First-principles data

We ran ωB97X-D3(BJ) on the transition state of the gas-phase ligand exchange SiF(CH3)3 + Al(CH3)3 → Si(CH3)4 + Al(CH3)2F (singlet path) and found that its breaking silicon–fluorine bond distance is 1.87 Å, its Mayer bond order of the breaking Si–F bond is 0.52, its breaking aluminum–carbon bond distance is 2.05 Å, its Mayer bond order of the breaking Al–C bond is 0.71, its forming Si–C bond length is 2.46 Å and its Mayer's bond order for the nascent silicon-carbon bond is 0.41.
When the gas-phase protolysis SiH3F + H2 → SiH4 + HF is calculated with ωB97X-D3(BJ), the r(Si–F) of the reacting bond in the first reactant is 1.61 Å, the first-reactant Mayer bond order for the Si–F bond that undergoes reaction is 1.06, the Hirshfeld charge of Si in the first reactant is 0.43 e, the reacting H–H bond distance in reactant 2 is 0.76 Å and the Mayer bond order for the H-H bond of the second reactant that undergoes reaction is 1.00.